Task: estimate the DFT-r2SCAN result for the WMo2 (100) surface [Fmmm] (t_film = 4.7 Å).
Answer: WF 4.01 eV

Task: estimate the DFT-PBE result for the ordered Zr0.5Ti0.5Sn (100) surface [Pmn21] (t_film = 8.5 Å).
Answer: WF 3.85 eV

Q: What does WC give for a (110) thin film of MgTaN2 (~9 Å slab cut parallel to the {100} planes of the cubic parent structure) (remark: doubtful)?
A: The WF is 2.76 eV.

Q: What does optB86b-vdW give for the CoFe (010) surface [Cmmm] (t_film = 16.0 Å)?
A: The WF is 5.11 eV.

Task: estimate the DFT-PBE result for the Ta5Nb (100) surface [P2/m] (t_film = 8.5 Å).
Answer: WF 3.90 eV

Task: estimate the rev-vdW-DF2 result for the (10-10) surface of ScAgGe [P-62m] (9.8 Å film).
Answer: WF 4.50 eV

Q: What does DFT-PBE give for the delafossite CuInO2 (10-10) surface (t_film = 5.8 Å)?
A: The WF is 5.55 eV.

Task: estimate the DFT-PBEsol result for the (10-10) surface of Ti2NbN3 [P-3m1] (7.8 Å film).
Answer: WF 4.01 eV

Q: What does DFT-PBE give for the (0001) surface of hcp Pd [P63/mmc] (13.7 Å film)?
A: The WF is 5.28 eV.
In the lab, Pd (fcc, Fm-3m) shows a work function of 5.12 eV.

Task: estimate the DFT-PBEsol result for the RuIr (11-20) surface [P-6m2] (t_film = 5.5 Å).
Answer: WF 4.87 eV

Task: estimate the DFT-PBE result for the PbSiC2 (11-20) surface [R3m] (t_film = 5.1 Å).
Answer: WF 4.70 eV

Q: What does DFT-PBEsol give for the HfTi2N3 (110) surface [I4/mmm] (t_film = 4.3 Å)?
A: The WF is 2.52 eV.

Q: What does DFT-PBE give for the Ni3Sn4 (001) surface [C2/m] (t_film = 14.9 Å)?
A: The WF is 4.05 eV.

Task: estimate the DFT-PBEsol result for a (110) thin film of SrCd (film thickness ~11 Å).
Answer: WF 2.86 eV

Q: What does DFT-PBEsol give for the ScCoSn (110) surface [Fmmm] (t_film = 4.6 Å)?
A: The WF is 3.76 eV.

Task: estimate the r2SCAN+rVV10 result for a sheet of WSTe [R3m] (3 layers) (remark: doubtful).
Answer: WF 5.97 eV